{"compound": "hcp Al", "system": "ε_[0001] = -1.6%, uniaxial", "method": "r²SCAN", "mean transverse strain [%]": 0.361}
{"compound": "Na2LiAg3C6", "space_group": "R32", "system": "+0.75% uniaxial strain along [11-20]", "method": "r²SCAN", "mean transverse strain [%]": -0.274}
{"compound": "PdFeOTe", "space_group": "No. 129", "system": "ε_[110] = -1%, uniaxial", "method": "PBEsol", "mean transverse strain [%]": 0.296}
{"compound": "TaSnSe₂", "space_group": "No. 187", "system": "ε_[1-100] = -1.5%, uniaxial", "method": "r²SCAN", "mean transverse strain [%]": 0.320}
{"compound": "SrNbNO₂", "space_group": "No. 108", "system": "ε_[110] = +0.5%, uniaxial", "method": "HSE06", "mean transverse strain [%]": -0.178}
{"compound": "palmierite-type Ba₃V₂O₈", "system": "ε_[1-100] = +1.5%, uniaxial", "method": "r²SCAN", "mean transverse strain [%]": -0.420}
{"compound": "Pd₄S", "space_group": "No. 114", "system": "ε_[110] = +2%, uniaxial", "method": "r²SCAN", "mean transverse strain [%]": -0.738}
{"compound": "In₄AsPSb₂", "space_group": "No. 82", "system": "ε_[001] = +2%, uniaxial", "method": "r²SCAN", "mean transverse strain [%]": -0.680}
{"compound": "NiAs-type PdTe", "system": "ε_[0001] = -1.5%, uniaxial", "method": "r²SCAN", "mean transverse strain [%]": 0.484}
{"compound": "BeZnSeTe", "space_group": "R3m", "system": "+4.5% uniaxial strain along [1-100]", "method": "r²SCAN", "mean transverse strain [%]": -1.004}
{"compound": "Na2SnTeO6", "space_group": "R3", "system": "-2% uniaxial strain along [0001]", "method": "r²SCAN", "mean transverse strain [%]": 0.200}
{"compound": "Li₄AgCl₅", "space_group": "No. 160", "system": "ε_[1-100] = +1%, uniaxial", "method": "r²SCAN", "mean transverse strain [%]": -0.347}
{"compound": "Ba₄Ge₃O₁₀", "space_group": "No. 139", "system": "ε_[110] = +0.75%, uniaxial", "method": "HSE06", "mean transverse strain [%]": -0.147}
{"compound": "Ba₂RhPd", "space_group": "No. 160", "system": "ε_[1-100] = +0.75%, uniaxial", "method": "r²SCAN", "mean transverse strain [%]": -0.243}
{"compound": "Sn₄SSe₃", "space_group": "No. 166", "system": "ε_[1-100] = -1.2%, uniaxial", "method": "r²SCAN", "mean transverse strain [%]": 0.379}
{"compound": "SrBi₂S₆", "space_group": "No. 162", "system": "ε_[1-100] = +1%, uniaxial", "method": "r²SCAN", "mean transverse strain [%]": -0.406}
{"compound": "Hf2Se3Te", "space_group": "P3m1", "system": "-1.5% uniaxial strain along [1-100]", "method": "r2SCAN+D3(BJ)", "mean transverse strain [%]": 0.286}
{"compound": "hexagonal perovskite BaNiO₃", "system": "ε_[0001] = -1%, uniaxial", "method": "HSE06", "mean transverse strain [%]": 0.146}
{"compound": "GaAl₂N₂P", "space_group": "No. 156", "system": "ε_[11-20] = -0.75%, uniaxial", "method": "r²SCAN", "mean transverse strain [%]": 0.197}
{"compound": "NiPtAl₂", "space_group": "No. 123", "system": "ε_[001] = +1.6%, uniaxial", "method": "r²SCAN", "mean transverse strain [%]": -0.678}
{"compound": "La₃In₂Ga", "space_group": "No. 164", "system": "ε_[11-20] = -0.75%, uniaxial", "method": "r²SCAN", "mean transverse strain [%]": 0.240}
{"compound": "AlB₂", "space_group": "No. 191", "system": "ε_[0001] = +0.5%, uniaxial", "method": "r²SCAN", "mean transverse strain [%]": 0.006}
{"compound": "Fe₆AlGaSi₄", "space_group": "No. 139", "system": "ε_[001] = -1.5%, uniaxial", "method": "r²SCAN", "mean transverse strain [%]": 0.384}
{"compound": "Nb4B2SnTe", "space_group": "P-6m2", "system": "+2.4% uniaxial strain along [11-20]", "method": "r²SCAN", "mean transverse strain [%]": -0.629}
{"compound": "MgSnP₂", "space_group": "No. 122", "system": "ε_[110] = +3.6%, uniaxial", "method": "r²SCAN", "mean transverse strain [%]": -1.122}
{"compound": "InGaPSb", "space_group": "R3m", "system": "+1.2% uniaxial strain along [0001]", "method": "r²SCAN", "mean transverse strain [%]": -0.254}
{"compound": "Al₄PAs₂Sb", "space_group": "No. 160", "system": "ε_[0001] = +1%, uniaxial", "method": "r²SCAN", "mean transverse strain [%]": -0.196}
{"compound": "SrCaZrPbO₆", "space_group": "No. 146", "system": "ε_[1-100] = -0.8%, uniaxial", "method": "r²SCAN", "mean transverse strain [%]": 0.271}
{"compound": "In₂Ga₂As₃Sb", "space_group": "No. 156", "system": "ε_[1-100] = -1.6%, uniaxial", "method": "r²SCAN", "mean transverse strain [%]": 0.411}
{"compound": "WMn₂Pt", "space_group": "No. 123", "system": "ε_[110] = +1.6%, uniaxial", "method": "PBEsol", "mean transverse strain [%]": -0.425}
{"compound": "B4P3Sb", "space_group": "P3m1", "system": "-0.5% uniaxial strain along [1-100]", "method": "r²SCAN", "mean transverse strain [%]": 0.040}
{"compound": "BaCa2P2", "space_group": "P-3m1", "system": "+1.5% uniaxial strain along [11-20]", "method": "r²SCAN", "mean transverse strain [%]": -0.473}